Simulation summary

Task: estimate the HSE06 result for the YIrGe (110) surface in Pnma, no. 62 (d_slab = 5.4 Å).
Answer: N(E) within ~0.2 eV of E_F 0.330 states/eV per atom

Q: What does vdW-DF2 give for the TiAu2 (101) surface in I4/mmm, no. 139 (d_slab = 12.7 Å)?
A: The N(E) within ~0.2 eV of E_F is 0.797 states/eV per atom, the spin polarization near E_F is 24.53 % and the largest on-site spin moment is 0.524 μB.